Calculated properties

crystal	case	method	remark	result
clean (101)-oriented anatase-type TiO2 surface	C atom (bonded to O, and to Ti of the surface) of intact adsorbed CO, coverage 0.86 per nm²	r2SCAN ΔSCF on r2SCAN+rVV10 geometries	less sure, as electrons probably drifted into a level that the hole pulls down	C 1s core-level binding energy (CLBE, from the surface's pre-adsorption vacuum level, aligned to one measured peak) 294.30 eV
hydroxylated α-cristobalite SiO2(101) (single silanols, 4.9 OH/nm²)	C atom (in a molecule with no bond to the surface; bonded to 3 H and N; one of 4 alike) of intact adsorbed W(NtBu)2(NMe2)2, coverage 0.61 per nm²	HSE06 ΔSCF on r2SCAN+rVV10 geometries	its lab check passed, but had no case like this	C 1s core-level binding energy (CLBE, from the surface's pre-adsorption vacuum level, aligned to one measured peak) 290.88 eV
bare amorphous HfO2 substrate	C atom (in C3H9Si; bonded to 3 H and Si; C-Si 1.90 Å) of reacted SiMe3Cl (split into C3H9Si (on O) and Cl (on Hf)), coverage 0.84 per nm²	HSE06 ΔSCF on r2SCAN+rVV10 geometries	its lab check passed, but had no case like this; one small patch, and a learned potential made the glass; other products may be lower	C 1s core-level binding energy (CLBE, from the surface's pre-adsorption vacuum level, aligned to one measured peak) 289.62 eV
adsorbate-free Cu (111) facet	C atom (bonded to 2 H and 2 C; one of 2 alike) of intact adsorbed BuPO3H2, coverage 0.67 per nm²	PBEsol ΔSCF on r2SCAN+rVV10 geometries	its lab check passed, but had no case like this	C 1s binding energy (referenced to the Fermi level, calibrated to one measured line) 284.62 eV
NH2/NH-terminated a-Si3N4 (4.3 NH2 nm⁻², 4.3 NH nm⁻²)	C atom (in a molecule with no bond to the surface; bonded to 3 H and Si; one of 6 alike) of intact adsorbed SiMe3(NHSiMe3), coverage 0.86 per nm²	PBEsol ΔSCF on r2SCAN+rVV10 geometries	its lab check passed, but had no case like this; one small patch, and a learned potential made the glass; the surface is metastable, as it has a lower form	C 1s core-level binding energy (CLBE, from the surface's pre-adsorption vacuum level, aligned to one measured peak) 288.28 eV
bare amorphous Al2O3 substrate	C atom (bonded to 2 O and C) of intact adsorbed acetic acid, coverage 0.90 per nm²	r2SCAN ΔSCF on r2SCAN+rVV10 geometries	one small patch, and a learned potential made the glass; at best metastable, as a reacted form is lower; less sure, as electrons probably drifted into a level that the hole pulls down	C 1s core-level binding energy (CLBE, from the surface's pre-adsorption vacuum level, aligned to one measured peak) 295.88 eV
Ru(0001)-(1×1)-H with H in all fcc hollows	C atom (bonded to 3 H and C; one of 4 alike) of intact adsorbed SiH2(NEt2)2, coverage 0.63 per nm²	PBEsol ΔSCF on r2SCAN+rVV10 geometries	its lab check passed, but had no case like this; at best metastable, as a reacted form is lower	C 1s binding energy (referenced to the Fermi level, calibrated to one measured line) 284.65 eV